a Ge vacancy near the interface of SiO2 on Si0.75Ge0.25(001) strained to Si, 2.1 Å into the Si0.75Ge0.25 from interface 1, at a site bonded to 1 Ge + 3 Si; HSE06 (remark: one site in one model; one charge is only metastable; not converged with the cell's size; this method missed its lab check); Fermi level position above the Si₀.₇₅Ge₀.₂₅ VBM where the stable charge state changes between +2 and +1: -0.31 eV; Ec − E(+2/+1), Si₀.₇₅Ge₀.₂₅: 1.22 eV; Fermi level above the amorphous SiO₂ VBM at which charge states +2 and +1 have equal formation energy: 3.43 eV; separation between the amorphous SiO₂ conduction-band edge and the +2/+1 trap level, EC − Et: 4.04 eV